First-principles data

ωB97M-V//ωB97X-D3(BJ) predicts that the gas-phase dissociation Ir(hfac)(C2H4)2⁻ → Ir(hfac)(C2H4)⁻ + C2H4 (hfac: hexafluoroacetylacetonato) (remark: not checked against measurements) has a dissociation energy at 0 K of 2.23 eV.
ωB97M-V//ωB97X-D3(BJ) predicts that gas-phase elimination of atomic fluorine from MoOFCl⁺ yielding MoOCl⁺ (remark: not checked against measurements) has a dissociation energy at 0 K of 4.42 eV.
ωB97M-V//ωB97X-D3(BJ) predicts that the gas-phase dissociation InCp⁺ → In + Cp⁺ (remark: not checked against measurements) has a dissociation energy at 0 K of 3.67 eV.
ωB97M-V//ωB97X-D3(BJ) predicts that the SbI2 + I⁺ dissociation channel of the isolated, rearranged SbI3⁺ ion (remark: not checked against measurements) has a dissociation energy at 0 K of 3.29 eV.
ωB97M-V//ωB97X-D3(BJ) predicts that the dissociation of gaseous Sb(SH)2⁻ into Sb(SH)⁻ and SH (remark: not checked against measurements) has a dissociation energy at 0 K of 2.84 eV.
ωB97M-V//ωB97X-D3(BJ) predicts that the gas-phase dissociation TaCl3I⁻ → TaCl3⁻ + I (remark: not checked against measurements; a ground state's spin is unsure) has a dissociation energy at 0 K of 3.60 eV.
ωB97M-V//ωB97X-D3(BJ) gives the gas-phase dissociation HfCl3(StBu)⁻ → HfCl2(StBu) + Cl⁻ (remark: not checked against measurements) a dissociation energy at 0 K of 2.83 eV.
ωB97M-V//ωB97X-D3(BJ) gives the unimolecular decomposition SBr2⁻ → Br⁻ + SBr in vacuum (remark: not checked against measurements) a dissociation energy at 0 K of 0.91 eV.
ωB97M-V//ωB97X-D3(BJ) gives the gas-phase dissociation InMe(SMe)⁻ → InMe + SMe⁻ (remark: not checked against measurements) a dissociation energy at 0 K of 1.61 eV.
ωB97M-V//ωB97X-D3(BJ) gives the gas-phase dissociation c-C4HF7⁻ (much stretched) → c-C4F7 + H⁻ (parent molecule: heptafluorocyclobutane) (remark: not checked against measurements) a dissociation energy at 0 K of 3.78 eV.
ωB97M-V//ωB97X-D3(BJ) gives the gas-phase dissociation WF4(OH)⁻ → WF3(OH) + F⁻ (remark: not checked against measurements; a ground state's spin is unsure) a dissociation energy at 0 K of 3.38 eV.
ωB97M-V//ωB97X-D3(BJ) gives the gas-phase dissociation SiMe3(OAc)⁻ → SiMe3 + OAc⁻ (remark: not checked against measurements; the ion is at best metastable) a dissociation energy at 0 K of 1.24 eV.
ωB97M-V//ωB97X-D3(BJ) gives the gas-phase dissociation Sn(iPr)(NMe2)⁻ → Sn(iPr) + NMe2⁻ (remark: not checked against measurements) a dissociation energy at 0 K of 2.79 eV.
ωB97M-V//ωB97X-D3(BJ) predicts that the gas-phase dissociation InCl(NMe2)⁻ → In(NMe2) + Cl⁻ (remark: not checked against measurements) has a dissociation energy at 0 K of 1.41 eV.
ωB97M-V//ωB97X-D3(BJ) gives the dissociation of gaseous Nb(SiH3)F4⁻ into NbF4 and SiH3⁻ (remark: not checked against measurements) a dissociation energy at 0 K of 2.48 eV.
ωB97M-V//ωB97X-D3(BJ) gives gas-phase cleavage of the Ru⁺–H bond in RuH⁺ to give Ru⁺ and H (remark: not checked against measurements; includes a large, rough spin-orbit shift; a ground state's spin is unsure; an atom's spin-orbit lowering may be too small) a dissociation energy at 0 K of 1.39 eV.